- Pt(111)–orthorhombic perovskite-structured LaInO₃(010) interface: r2SCAN+rVV10 interlayer distance at the interface 2.01 Å
- W(110) on ThO2(110) (fluorite structure): r2SCAN+rVV10 interlayer distance at the interface 2.19 Å
- Ag(111) on Sr-ended SrZrO3(010) (orthorhombic perovskite structure): r2SCAN+rVV10 interlayer distance at the interface 2.68 Å
- Ga(010) on LaAlO3(11−20) (rhombohedral perovskite structure): r2SCAN+rVV10 interlayer distance at the interface 1.81 Å